Simulation summary

According to r²SCAN, rock-salt thallium iodide has a calculated band gap of 2.47 eV. In experiments on TlI (Cmcm), the band gap is 2.8 eV.
At the GW (G₀W₀@PBE) level, wurtzite aluminum arsenide shows a calculated band gap of 2.37 eV. As measured, AlAs (F-43m) has a band gap of 2.2 eV (298 K).
According to rev-vdW-DF2, Pb$_{2}$SiC (Pmm2) (-3.6% strain along [001], no Poisson relaxation) has a calculated band gap of 0.00 eV.
According to PBE0, Li$_{3}$Bi (lithium bismuthide) (P6$_{3}$/mmc) (-2.4% strain along [0001], no Poisson relaxation) has a calculated band gap of 1.54 eV. Experiment gives unstrained Li3Bi (Fm-3m) a band gap of 0.7 eV (thermal gap).